{"compound": "cadmium chloride (CdCl2)", "space_group": "R-3m", "system": "freestanding sheet, 2 layers", "method": "PBE+D3(BJ)", "conduction band minimum below the vacuum level [eV]": 4.22}